Crystal  Symmetry  System  Method  Near-Fermi-level density of states (DOS, window half-width ≈ 0.4 eV) [states/eV per atom]
Zr-Ni-In compound ZrNi4In  #216  tin-on-indium substitution, Sn doping level: 25%  r2SCAN  0.814
Ba-Au-Zn-Ga compound Ba2Au4ZnGa3  #21  lead-on-gallium substitution (4-fold site), 1 out of 9  HSE06  0.415